Simulation summary

[r2SCAN] Pt₂SSe₂Te (space group P3m1, No. 156) (remark: doubtful: the gap is so narrow that the bands may be crossed or inverted): calculated bandgap = 0.12 eV